Simulation summary

reaction Ru(cymene)(chd)* + O* → Ru(cyclo[CH2CHCHCHCHCH])(cymene)* + OH* on Ru(0001) precovered with 5.0 O per nm², 1.59 nm² cell, chd: 1,3-cyclohexadiene, cymene: p-cymene by optB88-vdW//rev-vdW-DF2 (remark: the same calculation in rev-vdW-DF2 missed its lab check on clean surfaces' barriers) -> activation barrier from the separately adsorbed reactants 1.19 eV
reaction MoCp(CO)2(NO)* + H* → Mo(CO)2(NO)* + CpH* on Mo(111) by optB88-vdW//rev-vdW-DF2 (remark: the same calculation in rev-vdW-DF2 missed its lab check; an adsorbate's ring lies on the surface, and has nearly left its metal; the saddle is only one stage's, and another may be higher; DFT didn't follow the whole path) -> activation barrier from the separately adsorbed reactants 1.54 eV
hydrogen abstraction from H2O2* by acac*, yielding OOH* and Hacac*, on Pt(111), Hacac: acetylacetone (enol), acac: acetylacetonate by rev-vdW-DF2 (remark: this method missed its lab check; a lower minimum lies just before the saddle; the top lies below the separated reactants or products) -> activation barrier from the separately adsorbed reactants -0.18 eV
reaction CuI* + Al* → AlI* + Cu* on Al-terminated θ-CuAl2(001) precovered with 15.7 Al per nm², surface cell area 1.46 nm² by optB88-vdW//rev-vdW-DF2 (remark: the same calculation in rev-vdW-DF2 missed its lab check on clean surfaces' barriers; the surface itself rearranges; it may split as it lands; the barrier may be too low, as DFT didn't follow the whole path; DFT didn't follow the whole path) -> activation barrier from the separately adsorbed reactants 0.36 eV